Computed values

(10-11)-oriented A-type Y$_2$O$_3$ surface, 16.6 Å slab | HISS | theoretical electronic band gap 1.88 eV; vs observed: bulk Y2O3 (Ia-3): band gap = 5.8 eV
K$_2$HfH$_4$F$_2$ [Amm2] | DFT (r2SCAN) | theoretical electronic band gap 4.20 eV
(001)-oriented PtSbAs surface [P2$_1$3], 6.2 Å slab | revTPSS | theoretical electronic band gap 0.34 eV
PdTl2Cl6 [Fm-3m] | PBEsol+DMFT | theoretical electronic band gap 1.51 eV
(010)-oriented ordered Ga$_{0.5}$Al$_{1.5}$NP surface [Cm], 3.5 Å slab | hybrid DFT (HSE06) | theoretical electronic band gap 3.51 eV
BeCd3S4 [I-42m], (100) surface, 14.0 Å film | WC | theoretical electronic band gap 0.77 eV
(10-11)-oriented Ti$_7$Ni$_6$ surface [R-3m], 8.2 Å slab | HISS | theoretical electronic band gap 0.00 eV
(11-20)-oriented Ba$_4$Rh$_2$AuZn surface [P-6m2], 9.0 Å slab | hybrid DFT (HSE06) | theoretical electronic band gap 0.00 eV